CaBiAsO6 (P312), +1% equibiaxial strain in (11-20) / r²SCAN / static k value: 11.5
Li3AuSe2 (R-3c) / WC (remark: doubtful: it includes the strain energy of another functional's geometry) / E_form: -0.92 eV atom⁻¹
LiPbBr3 (P2_1/m) / HSE / calculated band-gap energy: 3.97 eV
Ti2NbAlC2 (P3m1) / r2SCAN+rVV10 (remark: doubtful: it includes the strain energy of another functional's geometry) / E_form: -0.83 eV atom⁻¹
TaAu4 (C2/m) / GGA-PBEsol / bulk modulus B: 198 GPa
Ag2GeTeO6 (R3) / HSE / E_form: -0.92 eV atom⁻¹
MgAg2SnS4 (I-4) / GGA-PBEsol / conduction-band effective mass: 0.14 m₀
V2Co3 (I4/mmm), at a pressure of 8 GPa / r²SCAN (remark: without LO-TO splitting) / maximum zone-center phonon frequency (no LO-TO splitting): 315 cm⁻¹